A Ga atom (bonded to 4 O; 2.60 Å from the defect) at an O vacancy (charge +2; the missing O was bonded to 2 Ga and 2 Zn; nearest metals Zn at 1.8 Å, Zn at 2.5 Å, Ga at 2.5 Å, Ga at 2.6 Å and Zn at 3.5 Å) in reduced-density amorphous InGaZnO$_4$ (ρ = 5.24 g cm⁻³) was studied in r2SCAN (remark: such values missed their lab check; a learned potential made the glass; includes a lasting rearrangement of the glass), where its C_Q (e²qQ/h) of ⁷¹Ga equals -11.2 MHz and its quadrupole asymmetry parameter η equals 0.74.